When the (110) surface of CaCuBi in F-43m (11.6 Å film) is calculated with HSE06 (remark: doubtful: it includes the strain energy of another functional's geometry), the specific surface energy is 0.75 J m-2.

We ran vdW-DF2 on the (010) orthorhombic CdNiF4 surface in Cmmm (film thickness 10.4 Å) (remark: doubtful: it includes the strain energy of another functional's geometry) and found that its specific surface energy is 0.58 J m-2.

When the (11-20) rhombohedral BaZn2Al surface in R-3m (film thickness 8.8 Å) is calculated with r²SCAN+SOC (remark: doubtful: it includes the strain energy of another functional's geometry), the specific surface energy is 0.69 J m-2.

We ran MACE-MPA-0 (machine-learned potential) on the (100) orthorhombic ZnInNO surface in Pca21 (film thickness 5.9 Å) and found that its specific surface energy is 0.89 J m-2.

When the (110) tetragonal germanium phosphide surface in I4mm (film thickness 12.5 Å) is calculated with HISS (remark: doubtful: it includes the strain energy of another functional's geometry), the specific surface energy is 0.64 J m-2.

When the (110) surface of SbAs2Se6 in C2/c (15.8 Å film) is calculated with HSEsol (remark: doubtful: it includes the strain energy of another functional's geometry), the specific surface energy is 0.08 J m-2.

We ran r2SCAN on the (11-20) rhombohedral RbGdO2 surface in R-3m (film thickness 3.5 Å) and found that its specific surface energy is 0.79 J m-2.

When the (100) tetragonal Sr2Ag2NiO2Se2 surface in I4/mmm (film thickness 5.9 Å) is calculated with HISS (remark: doubtful: it includes the strain energy of another functional's geometry), the specific surface energy is 1.03 J m-2.

When the (110) orthorhombic In2GaAs3 surface in C2221 (film thickness 11.3 Å) is calculated with r2SCAN (remark: doubtful: it includes the strain energy of another functional's geometry), the specific surface energy is 0.91 J m-2.

When the (110) cubic SrCaSn surface in F-43m (film thickness 16.3 Å) is calculated with PBEsol, the specific surface energy is 0.60 J m-2.

We ran HSE06 on the (100) orthorhombic In2GaTe2Se surface in Imm2 (film thickness 6.3 Å) (remark: doubtful: it includes the strain energy of another functional's geometry) and found that its specific surface energy is 0.30 J m-2.

When the (101) tetragonal CaMg2Cu4 surface in I4/mcm (film thickness 11.1 Å) is calculated with HSE06 (remark: doubtful: it includes the strain energy of another functional's geometry), the specific surface energy is 1.00 J m-2.